{"formula": "C diffusion along the Σ17 (530)[001] symmetric tilt grain boundary in bcc Mo", "xc": "DFT (PBEsol)", "remark": "the same calculation in r2SCAN missed its lab check", "energy of the substitutional C above the most stable state of C there [eV]": 1.53, "energy of the interstitial C above the most stable state of C there [eV]": 0.00}